With HSE06@PBE, we obtain for an atomically thin sheet of platinum diselenide (+4% uniaxial strain in its plane, at right angles to a shortest lattice vector, other dimensions held) an electron affinity of 4.31 eV.
With DFT-PBE, we obtain for NiCu (P4/mmm) (on the lattice of AuCu) a Drude plasma energy (in the basal plane) of 4.807 eV, a Drude plasma energy (along c) of 4.788 eV, a resistivity times mean free path, ρλ (mean over directions) of 7.917 10⁻¹⁶ Ω m², a resistivity times mean free path, ρλ (in the basal plane) of 7.640 10⁻¹⁶ Ω m², a resistivity times mean free path, ρλ (along c) of 8.536 10⁻¹⁶ Ω m² and a Poisson's ratio (Hill average) of 0.207.
Calculations on Rb6ClBr5 (C2/m, No. 12) (-1% biaxial strain in the (100) plane) with HSE06@PBE yield a computed band gap of 5.29 eV.
Calculations on scandium bismuth aluminum oxide (Sc2BiAlO6) (R3, No. 146) with DFT-PBE yield a formation energy of -2.73 eV per atom.
With PET-OMat-S (machine-learned potential), we obtain for hafnium zirconium tin oxide (HfZr2SnO8) (Amm2, No. 38) (+6.75% shear strain between [001] and [100]) an energy relative to the unstrained cell of -0.263 meV/atom and a shear stress of 0.415 GPa.
Calculations on Pd3PtGe2Ga2 (Pm, No. 6) with SevenNet-l3i5 (machine-learned potential) yield a bulk modulus of 112 GPa.
Calculations on Ti4CoAlN2 (P-6m2) (at 4.5 GPa) with DFT-r2SCAN yield a lattice constant a of 2.929 Å, a lattice constant c of 12.96 Å, a density of 5.268 g/cm³, a mean distance to the nearest neighbour of 2.215 Å, a shortest distance from N to its first shell of neighbours of 2.063 Å and a longest distance from N to its first shell of neighbours of 2.083 Å.
With DFT-r2SCAN, we obtain for barium titanium lead oxide (Ba2TiPbO6) (Amm2, No. 38) a computed band gap of 1.01 eV.